First-principles data

* Rb4RuO4 (C2/m), constrained to the Cs4RuO4 lattice: r2SCAN net spin moment 0.22 μB per atom
* BaTi2SnO6 (P4/mmm): r2SCAN optical transition energy (median) 5.597 eV